Calculated properties

With r2SCAN, we obtain for ZnNi4Ca2Ge3 (space group P-4m2, tetragonal) a shear modulus of 34.1 GPa, a Young's modulus of 92.3 GPa, a Poisson's coefficient ν of 0.35, a crystal density of 6.17 g/cm³, a hydrostatic bulk modulus of 106 GPa and a universal anisotropy factor AU of 1.1.
Calculations on AuN2Te (space group P-1) with r2SCAN+rVV10 yield a shear modulus of 4.6 GPa, a Young's modulus of 12.2 GPa, a Poisson's coefficient ν of 0.31, a crystal density of 5.67 g/cm³, a hydrostatic bulk modulus of 8.8 GPa and a universal anisotropy factor AU of 3.7.